Ru (P63/mmc, #194), ordered alloy formed by replacing 1 out of every 16 Ru atoms with S, neutral Ru15S cell of symmetry Pm / r2SCAN meta-GGA (remark: good to about 1 Å³) / volume change per S atom (from the pure host): 2.1 Å³